DFT results

Q: What does PBEsol ΔSCF on r2SCAN+rVV10 geometries give for a surface In atom (bonded to 3 P, and to Cl of the adsorbate; 0.3 Å below the adsorbate-free surface's top heavy atom) beside reacted Si2Cl6 (split into Cl5Si2 (on P) and Cl (on In)) on bare InP(110) (coverage 0.68 per nm²) (remark: its lab check passed, but had no case like this; its calibration, in a metal, may not carry over; other products may be lower)?
A: The core-level In 3d5/2 binding energy (from the vacuum level of the adsorbate-free surface, calibrated to one measured line) is 449.18 eV.

Task: estimate the optB88-vdW//rev-vdW-DF2 result for the reaction Mo(C6H6)(CO)3* → Mo(cyclo[CCHCHCHCHCH])(CO)3* + H* on Mo(110) precovered with 9.1 NH per nm² (1.75 nm² cell) (remark: the same calculation in rev-vdW-DF2 missed its lab check on clean surfaces' barriers; the layer rearranges into a lower form than its reference; the barrier may be too high, as the path starts above the reactants' lowest state; counts from the reactant's rearranged layer; the top may be too high, as its layer is in a higher form than the reactant's).
Answer: activation barrier from the adsorbed reactant 1.50 eV

Q: What does r²SCAN give for Fe_{C} in Si2CN4 (Aea2, #41)?
A: The Bader charge of the Fe atom (defect charge -3) is 1.12 e.

Task: estimate the RPBE result for a 2-atom Pt cluster on W(110), with half a layer of O in threefold hollows (2×1) (lowest form found, unreacted with the surface) (remark: the same calculation in r2SCAN+rVV10 missed its lab check; rests on an intact structure that is metastable against reacting with the surface).
Answer: binding energy per atom against isolated adatoms (positive if bound) 0.03 eV, energy to detach one atom as an isolated adatom 0.05 eV, energy per atom relative to the bulk metal 0.09 eV and binding energy per atom against free atoms (positive if bound) 4.74 eV

Task: estimate the HSE06 (relaxed in HSE06) result for F occupying the oxygen site in a-Ga2O3 (on a threefold-coordinated O site with Ga neighbors at 1.81, 1.87 and 1.92 Å in the pristine host) (remark: a learned potential made the glass; not checked against measurements; one site in one model).
Answer: Fermi level, counted upwards from the conduction band minimum, at which the ion takes two electrons and parts into a neutral O vacancy and a distant ion (charge +1) -0.09 eV

Q: What does RPBE//rev-vdW-DF2 give for the SiHSi adsorbate on Rh(100) (remark: the same calculation in rev-vdW-DF2 missed its lab check; an adsorbate has partly split)?
A: The formation energy (against SiH4(g) and H2(g)) is -3.83 eV.

Task: estimate the transition-state theory on r2SCAN+rVV10 result for the reaction Al-O + H2O → Al-OH + H-O of one molecule with one Al-O bond in amorphous LaAlO3 (at one 1.73 Å bond picked as typical, with the attacked Al bonded to 4 O, and the leaving O to 2 Al and 2 La at angles of 84°, 118° and 131° to the bond) (remark: not checked against measurements; a learned potential made the glass; other bonds change too; includes the molecule's move from another atom, where it may react more easily; the attacked bond doesn't fully break; no tunnelling or back reaction).
Answer: log10 of the prefactor in s⁻¹ (including the zero-point term, 25 °C) 13.0, log10 of the prefactor in s⁻¹ (including the zero-point term, 400 °C) 13.1 and log10 of the prefactor in s⁻¹ (including the zero-point term, 900 °C) 13.3

Task: estimate the HSE06 result for the Ga_{Ge}-Ga_{Ge} complex in diamond-cubic Ge (total spin moment of 1 μB in the -1 charge state and 0 μB in the -2 charge state) (remark: the pair isn't bound at some charges).
Answer: transition level above valence band (-1/-2) 0.22 eV and transition level below conduction band (-1/-2) 0.57 eV

Q: What does optB88-vdW//rev-vdW-DF2 give for the reaction Ir(C2H4)2(Cp)* + O* → Ir(C2H4)2* + cyclo[CH(O)CHCHCHCH]* on Ir(100) (remark: the same calculation in rev-vdW-DF2 missed its lab check; the path may rise further; a lower minimum lies just before the saddle; only an estimate, as no saddle converged)?
A: The activation barrier from the separately adsorbed reactants is 0.29 eV.

Q: What does LAK on r2SCAN geometries give for an O atom (neighbours Zn at 1.93 Å (which has 3 O), Zn at 1.94 Å (4 O), Zn at 2.01 Å (4 O), Zn at 2.13 Å (4 O); 1.95 Å from the defect) at an O vacancy (charge +2; the missing O was bonded to 4 Zn; nearest metals Zn at 2.1 Å, Zn at 2.4 Å, Zn at 2.5 Å, Zn at 3.1 Å and Zn at 3.2 Å) in amorphous In-Zn-O with In:Zn = 1:5 (remark: such values missed their lab check; a learned potential made the glass; includes a lasting rearrangement of the glass; the sign means little, as η is near 1)?
A: The quadrupole coupling C_Q of ¹⁷O is -1.59 MHz and the field-gradient asymmetry η is 0.95.

Task: estimate the r2SCAN+rVV10 result for a supported Ag4 cluster on low-cristobalite SiO2(101) covered with OSiMe3 at 2.4 groups/nm² and OH at 2.4 groups/nm² (most stable horizontal arrangement) (remark: may include a change of the surface itself; an atom lies within the surface; the flat form isn't level).
Answer: shortest Ag-Ag distance within the cluster 2.61 Å, shortest distance to a surface H atom 2.31 Å, net Bader charge on the cluster 0.16 e, net Hirshfeld spin moment on the cluster 0.0 μB and adhesion energy against the free cluster frozen in this shape (positive if bound) 1.82 eV

Task: estimate the rev-vdW-DF2//r2SCAN+rVV10 result for the reaction Mn* + WF6(g) → [1 W in Mn's place, with 4 F adsorbed]* + MnF2(g) at a top Mn atom (originally bonded to 5 O) on clean MnO(100) slab (1.35 nm² supercell) (remark: not checked against measurements; the new atom lies far from the old one's site).
Answer: reaction energy of the conversion -1.12 eV